HSE06 gives defect complex of an oxygen vacancy and an added hydrogen atom near the a-HfO2/a-InGaZn4O7 heterointerface (d_int = 0.6 Å (in a-InGaZn4O7, from interface #1)) (remark: one site in one model; a nearby site is lower; a lower state of another sort isn't counted; includes a wider rearrangement of the stack; a lower structure may be missing; the passivant doesn't stay bonded at the defect; binding against interstitial H probably comes from the glass's unlike sites, not an attraction; its depth differs with its charge; not checked against measurements) a H binding energy relative to interstitial H 5.8 Å into a-InGaZn4O7, positive if bound, EF at midgap of a-InGaZn4O7 of 1.53 eV.